Computed values

compound & system & functional & overall ΔE‡ (no ZPE correction) [eV] \\
\hline
inward diffusion of O at the ferromagnetic Co(0001) surface & oxygen at 2.1 atoms per nm², moving from its lowest energy minimum at depths up to 2.15 Å to its lowest at depths of 2.15 to 4.3 Å & RPBE on rescaled rev-vdW-DF2 geometries & 1.59 \\